## TaNbNi4Al6 (I4/mmm)
PBEsol results
C<sub>33</sub>: 207.9 GPa
C<sub>44</sub>: 126.6 GPa
Poisson's ratio ν<sub>H</sub> in the Hill approximation: 0.289
polycrystalline longitudinal elastic wave velocity v<sub>l</sub>: 6.306 km/s
S-wave velocity of the polycrystalline material: 3.432 km/s
Debye temperature from elastic constants: 482.0 K

## trigonal BaSrPd<sub>2</sub>Ga<sub>2</sub> (P-3m1)
PBEsol results
C<sub>33</sub>: 55.70 GPa
C<sub>44</sub>: 12.93 GPa
direction-averaged ω<sub>p</sub>: 4.449 eV
ab-plane unscreened plasma frequency: 5.027 eV
direction-averaged ρλ: 15.92 10⁻¹⁶ Ω m²
product of resistivity and electron mean free path in the ab plane: 13.21 10⁻¹⁶ Ω m²

## tetragonal TaTi<sub>2</sub>Mo<sub>5</sub> (I4/mmm)
HSE06 results
C<sub>33</sub>: 327.1 GPa
C<sub>44</sub>: 32.73 GPa
Poisson's ratio ν<sub>H</sub> in the Hill approximation: 0.383
polycrystalline longitudinal elastic wave velocity v<sub>l</sub>: 5.451 km/s
S-wave velocity of the polycrystalline material: 2.372 km/s
Debye temperature from elastic constants: 318.4 K

## RbK4CuO2Se (P4/mmm)
PBEsol results
C<sub>33</sub>: 62.11 GPa
C<sub>44</sub>: 7.19 GPa
Poisson's ratio ν<sub>H</sub> in the Hill approximation: 0.303
polycrystalline longitudinal elastic wave velocity v<sub>l</sub>: 3.862 km/s
S-wave velocity of the polycrystalline material: 2.054 km/s
Debye temperature from elastic constants: 226.7 K

## trigonal PtPbPO<sub>6</sub> (P312)
PBEsol results
C<sub>33</sub>: 57.41 GPa
C<sub>44</sub>: 45.28 GPa
Poisson's ratio ν<sub>H</sub> in the Hill approximation: 0.262
polycrystalline longitudinal elastic wave velocity v<sub>l</sub>: 4.324 km/s
S-wave velocity of the polycrystalline material: 2.456 km/s
Debye temperature from elastic constants: 350.6 K

## SrCa2AgN (P4/mmm, No. 123)
PBEsol results
C<sub>33</sub>: 84.15 GPa
C<sub>44</sub>: 23.34 GPa
direction-averaged ω<sub>p</sub>: 3.304 eV
ab-plane unscreened plasma frequency: 3.298 eV
unscreened plasma frequency along c: 3.315 eV
direction-averaged ρλ: 21.31 10⁻¹⁶ Ω m²

## tetragonal TaTi<sub>2</sub>InB (P4/mmm)
PBEsol results
C<sub>33</sub>: 358.0 GPa
C<sub>44</sub>: 63.47 GPa
direction-averaged ω<sub>p</sub>: 2.850 eV
ab-plane unscreened plasma frequency: 2.771 eV
unscreened plasma frequency along c: 3.003 eV
direction-averaged ρλ: 15.96 10⁻¹⁶ Ω m²

## Hf3PtZn2 (P-3m1)
PBEsol results
C<sub>33</sub>: 219.1 GPa
C<sub>44</sub>: 18.49 GPa
direction-averaged ω<sub>p</sub>: 3.476 eV
ab-plane unscreened plasma frequency: 3.458 eV
unscreened plasma frequency along c: 3.512 eV
direction-averaged ρλ: 12.93 10⁻¹⁶ Ω m²

## trigonal Ta<sub>4</sub>W<sub>2</sub>Mo<sub>3</sub> (P-3m1)
PBEsol results
C<sub>33</sub>: 383.8 GPa
C<sub>44</sub>: 121.8 GPa
Poisson's ratio ν<sub>H</sub> in the Hill approximation: 0.319
polycrystalline longitudinal elastic wave velocity v<sub>l</sub>: 5.059 km/s
S-wave velocity of the polycrystalline material: 2.609 km/s
Debye temperature from elastic constants: 343.0 K

## tetragonal Ti<sub>6</sub>In<sub>2</sub>C (P4/mmm)
PBEsol results
C<sub>33</sub>: 180.6 GPa
C<sub>44</sub>: 86.87 GPa
Poisson's ratio ν<sub>H</sub> in the Hill approximation: 0.264
polycrystalline longitudinal elastic wave velocity v<sub>l</sub>: 6.199 km/s
S-wave velocity of the polycrystalline material: 3.511 km/s
Debye temperature from elastic constants: 461.9 K

## tetragonal YAlO<sub>2</sub>S (P4mm)
PBEsol results
C<sub>33</sub>: 177.3 GPa
C<sub>44</sub>: 47.82 GPa
Poisson's ratio ν<sub>H</sub> in the Hill approximation: 0.269
polycrystalline longitudinal elastic wave velocity v<sub>l</sub>: 7.229 km/s
S-wave velocity of the polycrystalline material: 4.065 km/s
Debye temperature from elastic constants: 553.6 K

## hexagonal Mn<sub>2</sub>N (P6<sub>3</sub>/mmc)
HISS results
C<sub>33</sub>: 762.2 GPa
C<sub>44</sub>: 181.2 GPa
Poisson's ratio ν<sub>H</sub> in the Hill approximation: 0.202
polycrystalline longitudinal elastic wave velocity v<sub>l</sub>: 8.360 km/s
S-wave velocity of the polycrystalline material: 5.112 km/s
Debye temperature from elastic constants: 820.5 K

## La4SnS3 (I4/mmm)
PBEsol results
C<sub>33</sub>: 191.5 GPa
C<sub>44</sub>: 22.81 GPa
maximum phonon frequency at Γ (simulation cell): 272.6 cm⁻¹
Poisson's ratio ν<sub>H</sub> in the Hill approximation: 0.274
polycrystalline longitudinal elastic wave velocity v<sub>l</sub>: 4.599 km/s
S-wave velocity of the polycrystalline material: 2.564 km/s

## Sr2CaS3 (P-3m1)
r2SCAN results
C<sub>33</sub>: 95.37 GPa
C<sub>44</sub>: 44.56 GPa
Poisson's ratio ν<sub>H</sub> in the Hill approximation: 0.225
polycrystalline longitudinal elastic wave velocity v<sub>l</sub>: 5.627 km/s
S-wave velocity of the polycrystalline material: 3.353 km/s
Debye temperature from elastic constants: 372.4 K

## rhombohedral Nb<sub>3</sub>Mo<sub>3</sub>Pt<sub>2</sub> (R32)
PBEsol results
C<sub>33</sub>: 345.6 GPa
C<sub>44</sub>: 127.7 GPa
Poisson's ratio ν<sub>H</sub> in the Hill approximation: 0.326
polycrystalline longitudinal elastic wave velocity v<sub>l</sub>: 5.574 km/s
S-wave velocity of the polycrystalline material: 2.833 km/s
Debye temperature from elastic constants: 374.7 K

## trigonal Cd<sub>2</sub>SrO<sub>3</sub> (P-3m1)
PBEsol results
C<sub>33</sub>: 176.9 GPa
C<sub>44</sub>: 46.03 GPa
Poisson's ratio ν<sub>H</sub> in the Hill approximation: 0.336
polycrystalline longitudinal elastic wave velocity v<sub>l</sub>: 5.109 km/s
S-wave velocity of the polycrystalline material: 2.540 km/s
Debye temperature from elastic constants: 351.0 K